Q: What does DFT (PBE) give for GaAl$_2$PAs$_2$(010) (space group Imm2, No. 44) (12.0 Å thin film)?
A: The IP is 5.3 eV.

Q: What does rSCAN give for cubic strontium fluoride(111) (space group Fm$\bar{3}$m, No. 225) (10.1 Å thin film)?
A: The IP is 8.2 eV.
Experimentally, SrF2 (Fm-3m) has an ionisation energy of 10.96 eV (printed as work function, Fermi energy plus half the gap).

Task: estimate the DFT (PBEsol) result for the (101) facet of TlGaTe$_2$ (thallium gallium telluride) (space group I4/mcm, No. 140) (10.5 Å thin film).
Answer: IP 4.7 eV

Task: estimate the HSEsol result for a sheet of TaReS$_4$ (space group Pm, No. 6) (1L).
Answer: IP 6.6 eV

Task: estimate the DFT (PBE) result for rock-salt barium selenide(001) (6.7 Å thin film).
Answer: IP 4.2 eV
Experiment gives BaSe (cubic, Fm-3m) an ionisation energy of 4.7 eV (298 K, photoelectric threshold).

Task: estimate the WC result for the (001) surface of Zr2N2O (space group Pnma) (16.8 Å film).
Answer: IP 4.8 eV

Q: What does DFT (PBE) give for PtSeTe(11$\bar{2}$0) (space group P3m1, No. 156) (3.9 Å thin film)?
A: The IP is 4.7 eV.

Task: estimate the PBE+D3(BJ) result for a sheet of BiSbGa$_2$Te$_6$ (space group Pm, No. 6) (2-layer stack) (remark: doubtful).
Answer: IP 4.7 eV

Q: What does DFT-LDA give for B3 magnesium oxide(110) (6.4 Å thin film)?
A: The IP is 5.9 eV.
In experiments on MgO (Fm-3m), the ionisation energy is 9.1 eV (UPS).

Task: estimate the RPBE+D3 result for In$_6$As$_5$Sb(010) (space group Cm, No. 8) (6.5 Å thin film).
Answer: IP 4.6 eV

Q: What does HSE06@PBE give for 2H-silicon carbide(10$\bar{1}$0) (space group P6$_3$mc, No. 186) (H-passivated thin film, t = 5.4 Å)?
A: The IP is 5.7 eV.

Task: estimate the DFT-LDA result for a sheet of CdZnCl$_4$ (space group P2/m, No. 10) (2-layer stack).
Answer: IP 8.1 eV